ZrSnSe4 [P2/m]; PBE+D3(BJ); volume 25.0 Å³ per atom
zinc-blende GaN, (110)-oriented surface, thickness t = 9.7 Å; HSE06@PBE; calculated band gap 2.62 eV; vs measured: bulk GaN (zinc blende, F-43m): band gap 3.28 eV (direct)
Nb, thin film exposing the (110) face, thickness ~12 Å, Ag replacing the outermost Nb atoms; DFT-PBE; density of states within about 0.2 eV of the Fermi level 0.979 states/eV per atom
SiGe5N8 [Pm], neutral Cu interstitial, 28-atom cell; DFT (r2SCAN); largest shift of a host atom 0.399 Å